crystal  system  method  remark  result
TiN(111), with a full layer of F in the places of the next N  reaction F* + MoOCl4 → Cl* + MoOFCl3, 0.93 nm² cell  r2SCAN+rVV10  not checked against measurements; a structure isn't fully relaxed; the product isn't quite the equation's  ΔE, separated reactants → separated products, annealed surface -0.28 eV
methylated amorphous SiO2 (a model of SiOCH), with 2.8 Si-CH3 and 1.4 OH per nm², carrying the product of O-H* + MoCp2H2 → O-MoH2(C5H5)* + CpH  reaction MoH2(C5H5)* + H2 → MoH3* + CpH, supercell area of 1.45 nm²  ωB97M-V//r2SCAN+rVV10  not checked against measurements; one patch of a glass that a learned potential made; the slab may have a lower form  net reaction energy with reactants and products at infinite separation 3.06 eV
(110) face of tungsten with a half monolayer of atomic oxygen adsorbed in threefold hollow positions (2×1 periodicity)  reaction MoCl5 → MoCl4* + Cl* at a full inhibitor layer of aniline (bound by aniline → C6H6N* + ½ H2; 3.5 per nm²), less one molecule per cell,, supercell area of 1.70 nm²  rev-vdW-DF2//r2SCAN+rVV10  not checked against measurements; a structure isn't fully relaxed; its electronic state is in doubt  reaction energy with the products still adsorbed, referenced to the separated reactants -1.82 eV
clean iridium (111) surface  reaction Hf(NMe2)4 → Hf(NMe2)3* + NMe2* (Hf(NMe2)4 = tetrakis(dimethylamido)hafnium), supercell area of 1.02 nm²  optB88-vdW//r2SCAN+rVV10  not checked against measurements  reaction energy with the products still adsorbed, referenced to the separated reactants -3.16 eV
hexagonal La2O3(0001) surface with a hydroxyl density of 10.0 OH/nm²  reaction MoCl5 → MoCl4* + Cl* at a full inhibitor layer of aniline (bound by aniline + OH* → C6H6N* + H2O; 3.3 per nm²), less one molecule per cell,, supercell area of 1.20 nm²  rev-vdW-DF2//r2SCAN+rVV10  not checked against measurements; a product has no bond to the surface, and might desorb; a surface atom is drawn up, over an unknown barrier; other bonds change too; the slab has a lower form; the surface has many forms, and lower ones may exist  reaction energy with the products still adsorbed, referenced to the separated reactants -3.25 eV
Si0.5Ge0.5(100)-(2×1) slab with one H adsorbed on each atom of the surface dimers  reaction Si-H* + Hf(NEtMe)4 → Si-Hf(NEtMe)3* + HNEtMe (Hf(NEtMe)4 = tetrakis(ethylmethylamido)hafnium), supercell area of 1.22 nm²  ωB97M-V//r2SCAN+rVV10  not checked against measurements; one random arrangement of the alloy  reaction energy with the products still adsorbed, referenced to the separated reactants -0.73 eV; net reaction energy with reactants and products at infinite separation -0.23 eV; ΔE, separated reactants → separated products, annealed surface -0.35 eV; E_des of the gaseous product 0.50 eV
Si(110), with one H on each top Si atom  reaction Si-H* + RuCp2 → Si-Ru(C5H5)* + CpH (RuCp2 = bis(cyclopentadienyl)ruthenium), 1.25 nm² cell  optB88-vdW//r2SCAN+rVV10  not checked against measurements; the gaseous product is hardly bound there  reaction energy with the products still adsorbed, referenced to the separated reactants 1.42 eV
bare NiAl(110)  reaction MoO2Cl2 → MoO2Cl* + Cl* at a full inhibitor layer of aniline (bound by aniline → C6H6N* + ½ H2; 4.3 per nm²), 0.92 nm² cell  optB88-vdW//r2SCAN+rVV10  not checked against measurements; other bonds change too; the inhibitors move aside, over an unknown barrier  reaction energy with the products still adsorbed, referenced to the separated reactants -0.02 eV
amorphous Al2O3 with 7.2 OH per nm²  reaction O-H* + Ru(acac)3 → O-Ru(acac)2* + Hacac (Ru(acac)3 = tris(acetylacetonato)ruthenium), 2.22 nm² cell  r2SCAN+rVV10  not checked against measurements; one patch of a glass that a learned potential made; other bonds change too; the product isn't quite the equation's; the slab has a lower form  net reaction energy with reactants and products at infinite separation 0.67 eV
bare Ru(0001)  reaction Ru(EtCp)2 → C14H17Ru* + H* (by C-H scission; Ru(EtCp)2 = bis(ethylcyclopentadienyl)ruthenium) at a full inhibitor layer of (3-aminopropyl)triethoxysilane (bound by APTES → SiC9H22NO3* + ½ H2; 1.3 per nm²), less one molecule per cell,, 1.57 nm² cell  r2SCAN+rVV10  not checked against measurements  reaction energy with the products still adsorbed, referenced to the separated reactants -2.28 eV
amorphous MoO3 with 4.1 OH per nm² (a model of molybdenum's native oxide), carrying the product of O-H* + Ru(EtCp)(dmpd) → O-Ru(EtCp)* + Hdmpd  reaction Ru(EtCp)* + H2 → RuH* + EtCpH, supercell area of 1.46 nm²  r2SCAN+rVV10  not checked against measurements; one patch of a glass that a learned potential made; the precursor's own reaction is doubtful  net reaction energy with reactants and products at infinite separation 2.51 eV
non-crystalline HfO2 with 6.7 surface OH groups per square nanometer  reaction Hf(NMe2)4 → HfC8H24N4(H)* (in which the surface's O-H bond parts, with what it took from the surface in brackets; Hf(NMe2)4 = tetrakis(dimethylamido)hafnium) at a full inhibitor layer of phenylphosphonic acid (bound by PhPO3H2 + OH* → PC6H5O3* + H* + H2O; 3.3 per nm²), less one molecule per cell,, supercell area of 1.19 nm²  r2SCAN+rVV10  not checked against measurements; one patch of a glass that a learned potential made  reaction energy with the products still adsorbed, referenced to the separated reactants -1.25 eV
bare TiSi2 (C54) (001)  reaction Hf(MeCp)2Me2 → Hf(MeCp)2Me* + Me* (Hf(MeCp)2Me2 = dimethylbis(methylcyclopentadienyl)hafnium), supercell area of 1.57 nm²  RPBE//r2SCAN+rVV10  not checked against measurements; its electronic state is in doubt; other bonds change too; the slab has a lower form  reaction energy with the products still adsorbed, referenced to the separated reactants 0.39 eV
disordered RuO2 layer on Ru(0001), with 3.8 OH per nm² (a model of ruthenium's native oxide)  reaction O-H* + HfCp(OMe)3 → O-Hf(C5H5)(OMe)2* + MeOH (HfCp(OMe)3 = (cyclopentadienyl)trimethoxohafnium), supercell area of 1.57 nm²  optB88-vdW//r2SCAN+rVV10  not checked against measurements; a structure isn't fully relaxed; its electronic state is in doubt; one patch of a glass that a learned potential made; the path is probably at a poor site  reaction energy with the products still adsorbed, referenced to the separated reactants -1.77 eV; E_des of the gaseous product 1.06 eV
(0001) surface of wurtzite CoO bearing 5.7 bridging OH groups per square nanometre, representing cobalt native oxide  reaction O-H* + MoO2Cl2 → O-MoO2Cl* + HCl at a full inhibitor layer of butanethiol (bound by BuSH + OH* → C4H9S* + H2O; 5.7 per nm²), less one molecule per cell,, supercell area of 1.40 nm²  HSE06-D3(BJ)//r2SCAN+rVV10  not checked against measurements  net reaction energy with reactants and products at infinite separation -0.45 eV
clean molybdenum (110) surface  reaction CoCp2 → C10H9Co* + H* (by C-H scission; CoCp2 = bis(cyclopentadienyl)cobalt), supercell area of 1.12 nm²  rev-vdW-DF2//r2SCAN+rVV10  not checked against measurements  energy change from isolated reactants to adsorbed products, surface annealed -4.78 eV
clean copper (111) surface  reaction Ru(tmm)(CO)3 → Ru(tmm)(CO)2* + CO* (Ru(tmm)(CO)3 = tricarbonyl(trimethylenemethane)ruthenium) at a full inhibitor layer of 1-hexene (bound by BuCHCH2 → C6H11* + ½ H2; 2.7 per nm²), less one molecule per cell,, supercell area of 1.48 nm²  optB88-vdW//r2SCAN+rVV10  not checked against measurements; the inhibitors move aside, over an unknown barrier  reaction energy with the products still adsorbed, referenced to the separated reactants -1.23 eV
clean rhodium (111) surface  reaction SiMe3(NMe2) → SiMe3* + NMe2* (SiMe3(NMe2) = (dimethylamino)trimethylsilane), supercell area of 0.99 nm²  r2SCAN+rVV10  not checked against measurements; r2SCAN+rVV10's magnetism here may be an artefact  reaction energy with the products still adsorbed, referenced to the separated reactants -1.86 eV
β-Si3N4(0001) with a mixed termination of Si-H at 6.0 nm⁻² and NH at 6.0 nm⁻²  reaction Si-H* + MoCl5 → Si-MoCl4* + HCl, supercell area of 1.50 nm²  r2SCAN+rVV10  not checked against measurements  net reaction energy with reactants and products at infinite separation 0.32 eV
4H-SiC(0001) with 1 ML of OH (one atop each surface Si)  reaction Ru(PhEt)(Et-chd) → Ru(PhEt)* + Et-chd (with further changes of bonds; Ru(PhEt)(Et-chd) = (1-ethyl-1,4-cyclohexadiene)(ethylbenzene)ruthenium), supercell area of 0.98 nm²  rev-vdW-DF2//r2SCAN+rVV10  not checked against measurements; on the hexagonally stacked one of this polytype's two terraces; other bonds change too  net reaction energy with reactants and products at infinite separation 1.89 eV
amorphous TiO2 with 4.1 OH per nm² after the reaction O-H* + MoCp2H2 → O-MoH(C5H5)2* + H2  reaction MoH(C5H5)2* + H2 → MoH2(C5H5)* + CpH, supercell area of 1.46 nm²  r2SCAN+rVV10  not checked against measurements; one patch of a glass that a learned potential made; the reference surface relaxed to a lower form; the surface rearranged as it relaxed  reaction energy with the products still adsorbed, referenced to the separated reactants 0.24 eV; net reaction energy with reactants and products at infinite separation 1.04 eV; E_des of the gaseous product 0.80 eV
clean cobalt (0001) surface  reaction CoCp(CO)2 → Co(CO)2* + C5H5* (CoCp(CO)2 = dicarbonyl(cyclopentadienyl)cobalt) at a full inhibitor layer of acetylacetone (enol) (bound by Hacac → C5H7O2* + ½ H2; 2.7 per nm²), less one molecule per cell,, supercell area of 1.47 nm²  optB88-vdW//r2SCAN+rVV10  not checked against measurements; other bonds change too  reaction energy with the products still adsorbed, referenced to the separated reactants -1.19 eV
amorphous WO3 with 4.1 OH per nm² (a model of tungsten's native oxide)  reaction Mo(cht)(CO)3 → Mo(cht)(CO)2* + CO (Mo(cht)(CO)3 = tricarbonyl(cycloheptatriene)molybdenum), 1.46 nm² cell  optB88-vdW//r2SCAN+rVV10  not checked against measurements; one patch of a glass that a learned potential made  net reaction energy with reactants and products at infinite separation 0.44 eV; ΔE, separated reactants → separated products, annealed surface 0.31 eV
clean platinum (111) surface  reaction [C4H7O]* + MoO2Cl2 → Cl* + [C4H7O]MoO2Cl* at a full inhibitor layer of butanal (bound by butanal → C4H7O* + ½ H2; 5.4 per nm²), less one molecule per cell,, supercell area of 1.67 nm²  optB88-vdW//r2SCAN+rVV10  not checked against measurements; the reference layer relaxed to a lower form  reaction energy with the products still adsorbed, referenced to the separated reactants 0.13 eV